Task: estimate the hybrid DFT (HSE06) result for the (11-20) Cu7Pd2 surface [#162] (thickness t = 6.8 Å) (remark: doubtful).
Answer: work function φ 4.55 eV

Task: estimate the hybrid DFT (HSE06) result for AlZn2PdPt2Ti3 [#38] (remark: doubtful: it includes the strain energy of another functional's geometry).
Answer: formation enthalpy -0.79 eV/atom

Task: estimate the DFT (r2SCAN) result for the (110) surface of VPd2Cu [P4/mmm] (3.8 Å film).
Answer: ⟨dNN⟩ 2.585 Å, distance between the top and bottom atomic planes of the slab 1.962 Å and minimum atomic pair distance r_min 2.535 Å

Task: estimate the SOGGA result for neutral interstitial C in InZnCoZr [#216] (32-atom supercell, elemental reference states) (remark: doubtful: it includes the strain energy of another functional's geometry).
Answer: defect formation energy 1.70 eV